Calculated properties

- Rb4Pb3P4S15 [P1, triclinic]: r²SCAN density 3.40 g/cm^3, energy relative to competing phases 45 meV per atom, cohesive energy 3.45 eV/atom
- La2IrI2 [R-3m]: GGA-PBE density 6.31 g/cm^3, energy relative to competing phases 31 meV per atom, cohesive energy 4.87 eV/atom, total density of states (TDOS) at E_F 0.66 per eV per atom
- AgHgInI6 [C2]: GGA-PBE density 2.52 g/cm^3, energy relative to competing phases 24 meV per atom, cohesive energy 1.82 eV/atom
- ThPdAs [P63/mmc, hexagonal]: r²SCAN density 10.58 g/cm^3, cohesive energy 5.50 eV/atom, total density of states (TDOS) at E_F 0.753 per eV per atom